Simulation summary

When WSnK2O6 in P4/mmm is calculated with PET-OMat-S (machine-learned potential), the lowest zone-center optical phonon frequency (negative if imaginary) is -43.22 cm-1.

We ran DFT (PBEsol) on ordered CdS0.5Se0.25Te0.25 in Pm and found that its elastic-constant Debye temperature TD is 185.7 K.

We ran GFN1-xTB (tight binding) on TaSi3C2Ge2 in P3m1 and found that its DOS within ~0.2 eV of EF is 0.501 states/eV per atom.

When ordered Ta0.5Nb0.5ZrO4 in P-4m2 (at 7.5 GPa) is calculated with DFT (PBE) (remark: doubtful), the DOS within ~0.4 eV of EF is 0.522 states/eV per atom.